TiNb2CN2 in P3m1, +2.4% uniaxial strain along [11-20] by DFT-r2SCAN → density of states within about 0.2 eV of the Fermi level 0.453 states/eV per atom, energy relative to the unstrained cell 5.788 meV/atom, uniaxial stress, positive in tension 7.912 GPa
HfTiGe₂Si₂ in #5, (001) biaxial strain, ε = +2.4% by DFT-PBEsol → density of states within about 0.2 eV of the Fermi level 0.346 states/eV per atom, energy relative to the unstrained cell 15.41 meV/atom, mean in-plane stress, positive in tension 6.332 GPa
Mn2Pt3Ni3 in P4mm by DFT-r2SCAN → density of states within about 0.2 eV of the Fermi level 0.506 states/eV per atom, spin polarisation near the Fermi level -25.86 %, largest spin moment on one atom 3.883 μB
Si₂CGe in #156 by LDA (VWN) → density of states within about 0.2 eV of the Fermi level 0.222 states/eV per atom, mean Fermi velocity 4.877 10⁵ m/s
orthorhombic NiGe in #62, under uniaxial strain of -1.6% in the [100] direction by DFT-PBEsol → density of states within about 0.2 eV of the Fermi level 0.301 states/eV per atom, energy relative to the unstrained cell 1.994 meV/atom, uniaxial stress, positive in tension -2.438 GPa
Li₂FeO₂ (lithium iron oxide) in #164, same cell size and shape as Li₂MnO₂ by vdW-DF → density of states within about 0.2 eV of the Fermi level 0.421 states/eV per atom, spin polarisation near the Fermi level -100 %, largest spin moment on one atom 3.606 μB
intermetallic CoRhAl in #47 by WC → density of states within about 0.2 eV of the Fermi level 0.824 states/eV per atom, mean Fermi velocity 4.033 10⁵ m/s, spin polarisation near the Fermi level -50.81 %, largest spin moment on one atom 1.834 μB
Ba₂ZrNbO₆ (barium zirconium niobium oxide) in #123, same cell size and shape as Sr₂ZrNbO₆ by DFT-r2SCAN → density of states within about 0.2 eV of the Fermi level 0.244 states/eV per atom